## RuRh2 (I4/mmm, #139), (001) slab, 17.0 Å thin film
GGA-PBEsol results
surface energy: 2.7 J/m²

## Mg5ZnO6 (P-4m2), (110) surface, 11.9 Å film
rigid-ion Morse (force field) results
surface energy: 0.9 J/m²

## Mg3IrCu (Cmcm, #63), (100) slab, 8.9 Å thin film
r2SCAN meta-GGA results
surface energy: 1.2 J/m²

## Ni2InGa2 (P-3m1, #164), (0001) slab, 9.7 Å thin film
HSE06 hybrid DFT results
remark: doubtful: it includes the strain energy of another functional's geometry
surface energy: 1.5 J/m²

## Mg7Pd2Ag (P3m1, #156), (11-20) slab, 9.2 Å thin film
optPBE-vdW results
remark: doubtful: it includes the strain energy of another functional's geometry
surface energy: 0.8 J/m²

## rubidium calcium chloride (P4/mbm, #127), (100) slab, 11.0 Å thin film
LAK results
remark: doubtful: it includes the strain energy of another functional's geometry
surface energy: 0.3 J/m²

## Hf2NbCN2 (I4mm, #107), (110) slab, 4.5 Å thin film
GGA-PBEsol results
surface energy: 1.7 J/m²

## BaCu2Sb2Se6 (P-1, #2), (010) slab, 20.4 Å thin film
PET-OMat-S (machine-learned potential) results
surface energy: 0.1 J/m²

## RaGaAs (P3m1), (11-20) surface, 10.9 Å film
PET-MAD-S 1.6 (machine-learned potential) results
surface energy: 0.4 J/m²

## Pt4Cu3 (I4/mmm), (100) surface, 6.8 Å film
GGA-PBEsol results
surface energy: 2.1 J/m²

## Y2NiF8 (C2/m, #12), (001) slab, 8.6 Å thin film
r2SCAN+rVV10 results
surface energy: 0.9 J/m²

## YLuO3 (R3c, #161), (11-20) slab, 11.4 Å thin film
MS-PBEl results
remark: doubtful: it includes the strain energy of another functional's geometry
surface energy: 1.2 J/m²

## Pb3CdSnTe5 (Cm), (010) surface, 9.0 Å film
GGA-PBEsol results
surface energy: 0.3 J/m²

## NbPdSi (P-62m, #189), (10-10) slab, 14.8 Å thin film
r2SCAN meta-GGA results
surface energy: 2.1 J/m²

## Hf2Zr2CN (Cmmm, #65), (100) slab, 3.8 Å thin film
r2SCAN meta-GGA results
surface energy: 2.2 J/m²

## wolframite-type indium vanadate (P2/c, #13), (001) slab, 9.8 Å thin film
GGA-PBEsol results
surface energy: 1.0 J/m²